DFT results

Formula	Case	Theory	Remark	Result
hydroxylated α-Al2O3(0001), with 15.3 bridging OH per nm²	C atom (bonded to 2 H, C and Ga; one of 3 alike) of intact adsorbed GaEt3, coverage 0.73 per nm²	r2SCAN ΔSCF on r2SCAN+rVV10 geometries	its lab check passed, but had no case like this	C 1s binding energy (referenced to the vacuum level of the adsorbate-free surface, calibrated to one measured line) 287.91 eV
bare RuAl(110)	C atom (in CHO2; bonded to 2 O, and to 2 Ru of the surface) of reacted HCOOH (split into CHO2 (on Al and Ru) and H (on Ru)), coverage 1.00 per nm²	PBEsol ΔSCF on r2SCAN+rVV10 geometries	its lab check passed, but had no case like this; other products may be lower	C 1s binding energy (referenced to the Fermi level, calibrated to one measured line) 286.69 eV
Si(100)-(2×1) with the dangling bond of every dimer atom saturated by one F	C atom (in C2H5; bonded to 2 H and C, and to Si of the surface) of reacted GaEt3 (split into C4H10FGa (with F from the slab, with no bond to the surface) and C2H5 (on Si)), coverage 0.85 per nm²	HSE06 ΔSCF on r2SCAN+rVV10 geometries	its lab check passed, but had no case like this; other products may be lower	C 1s binding energy (referenced to the vacuum level of the adsorbate-free surface, calibrated to one measured line) 290.13 eV
bare Ru(0001) slab	C atom (bonded to 2 H, C and I) of intact adsorbed EtI, coverage 0.99 per nm²	RPBE ΔSCF on r2SCAN+rVV10 geometries	its lab check passed, but had no case like this; at best metastable, as a reacted form is lower	C 1s binding energy (referenced to the Fermi level, calibrated to one measured line) 283.90 eV
pristine TiN(100)	C atom (bonded to 2 H, O and C) of intact adsorbed SiMe3(OEt), coverage 0.86 per nm²	RPBE ΔSCF on r2SCAN+rVV10 geometries	its lab check passed, but had no case like this; the hole is probably overscreened in this small cell	C 1s binding energy (referenced to the Fermi level, calibrated to one measured line) 287.83 eV
bare cubic TaN(100), distorted	C atom (in CO; bonded to O, and to N of the surface) of reacted CO (turned into CNO (with N from the slab, on Ta)), coverage 0.65 per nm²	PBEsol ΔSCF on r2SCAN+rVV10 geometries	its lab check passed, but had no case like this; the thin slab distorts; the surface is metastable, as it has a lower form; includes a rearrangement of the slab; the slab is probably too thin, so it may be 0.4 eV off; other products may be lower	C 1s binding energy (referenced to the Fermi level, calibrated to one measured line) 287.48 eV
α-cristobalite SiO2(101) with 4.9 single silanols per nm²	C atom (in C7H12HfN; bonded to 3 H and N; C-N 1.46 Å) of the adsorbed product of the step O-Hf(C5H5)(NMe2)2* + H2 → O-HfH(C5H5)(NMe2)* + HNMe2 (earlier: HfCp(NMe2)3 binds at O-H and loses NMe2 as HNMe2), coverage 0.61 per nm²	PBEsol ΔSCF on r2SCAN+rVV10 geometries	its lab check passed, but had no case like this; the product may have lower forms	C 1s binding energy (referenced to the vacuum level of the adsorbate-free surface, calibrated to one measured line) 291.37 eV
pristine AlN(10-10)	C atom (in C3H9Si; bonded to 3 H and Si, and to Al of the surface) of the adsorbed product of the step SiMe3(NMe2) → SiMe3* + NMe2*, coverage 1.08 per nm²	PBEsol ΔSCF on r2SCAN+rVV10 geometries	its lab check passed, but had no case like this; the product may have lower forms	C 1s binding energy (referenced to the vacuum level of the adsorbate-free surface, calibrated to one measured line) 289.70 eV